Calculated properties

| Crystal | System | Theory | Result |
|---|---|---|---|
| H-covered (000-1) surface of the 4H polytype of SiC, with bilayer steps | reaction SiH2(g) + H* → SiH3* (insertion in a surface bond) at a surface Si atom at a step's edge, surface cell area 2.62 nm² | r2SCAN+rVV10 | length of the new Si-Si bond in the product 2.39 Å; length of the new Si-H bond in the product 1.49 Å |
| clean strained-Si (001) surface (2×1, +1.5% in-plane strain) | reaction SiH2Cl2(g) → SiHCl2* + H* (dissociative adsorption) at the two atoms of one dimer (bare Si and bare Si), surface cell area 2.44 nm² | r2SCAN+rVV10 | length of the new Si-Si bond in the product 2.32 Å; length of the new H-Si bond in the product 1.49 Å |